{"compound": "α-cristobalite SiO2(101) with 4.9 NH2 per nm²", "system": "MoCl5 adsorbed, 1.63 nm² cell, gas at 10 Pa", "method": "transition-state theory on optB88-vdW//r²SCAN+rVV10", "remark": "not checked against measurements; the slab has a lower form; the surface is metastable, as it has a lower form", "log₁₀ of the equilibrium fractional surface coverage of the undissociated molecule at 250 °C, reactions excluded": -0.1}